According to HSE06 ΔSCF on r²SCAN+rVV10 geometries, a surface Zn atom (bonded to 3 O, and to Cl of the adsorbate; 1.4 Å below the adsorbate-free surface's top heavy atom; one of 3 alike) beside reacted BCl3 (split into BCl (on O) and 2 × Cl (on Zn)) on hydroxylated wz-ZnO(0001) (5.6 μ-OH nm⁻²) (surface coverage 0.92 nm⁻²) (remark: its lab check passed, but had no case like this; the slab has an unscreened polarization field; the slab's own field lowers the top's lines by roughly 0.2 eV against the substrate's; other products may be lower) has a Zn 2p3/2 core-level shift with respect to the substrate line of 0.48 eV.

According to PBEsol ΔSCF on r²SCAN+rVV10 geometries, a surface Zn atom (bonded to 3 O, and to N of the adsorbate; 1.2 Å below the adsorbate-free surface's top heavy atom) beside intact adsorbed pyridine on amorphous InGaZnO₄ surface at a coverage of 6.9 OH per nm² (surface coverage 0.86 nm⁻²) (remark: its lab check passed, but had no case like this; one small patch, and a learned potential made the glass; the surface is metastable, as it has a lower form; a bond of the surface opens) has a Zn 2p3/2 core-level shift with respect to the substrate line of 0.03 eV.